First-principles data

| compound | case | theory | remark | vertical transition level relative to the valence band maximum of GaN, q = 0 → +1 [eV] | E<sub>rel</sub> (q: 0 → +1, after the vertical transition) [eV] | ΔQ (+1/0) [amu^½ Å] |
|---|---|---|---|---|---|---|
| O vacancy near the interface of SiO<sub>2</sub> deposited on the polar faces of GaN | a-SiO<sub>2</sub>/GaN(000-1) N-face, interface 2, 1.4 Å into the a-SiO<sub>2</sub>, site bonded to 2 Si | HSE06 hybrid DFT | one site in one model; a metastable level; this method missed its lab check; includes rebonding | -0.02 | 1.30 | 9.2 |
| interstitial H near the interface of pseudomorphic Al0.25Ga0.75N on GaN(0001) | 2.7 Å into the GaN from interface 1, the Ga face, (0001), of GaN against Al0.25Ga0.75N, bonded to 1 Ga + 1 N at charge +1, bonded to 3 Ga at charge -1 | HSE06 hybrid DFT | one site in one model; one charge is only metastable; this method missed its lab check; includes rebonding | 0.04 | 3.66 | 6.9 |